First-principles data

With AM05, we obtain for CdZn₅S₂O₄ [P3m1] (remark: doubtful: it includes the strain energy of another functional's geometry) an energy of mixing from CdZn5O6 and CdZn5S6 in the P3m1 structure of 101.0 meV/atom.
With AM05, we obtain for CdZn5S3O3 [P3m1] (remark: doubtful: it includes the strain energy of another functional's geometry) an energy of mixing from CdZn5O6 and CdZn5S6 in the P3m1 structure of 90.73 meV/atom.